Calculated properties

Task: estimate the PBEsol result for diffusion of the pair of substitutional B and a vacancy on Si sites in bulk C11b WSi2 (remark: not checked against measurements).
Answer: migration activation energy 0.69 eV

Q: What does optB86b-vdW on r²SCAN geometries give for Ca diffusion via vacancies in trigonal W₂C (space group P3̄1m) (substituting for W, as a complex with a vacant W site) (remark: not checked against measurements; activation energies built on it missed their lab check)?
A: The migration energy along [001] is 3.51 eV, the E_m (3D), upper bound is 3.66 eV and the E_saddle,max (solute hops) − E_min (solute–vacancy pair) is 1.77 eV.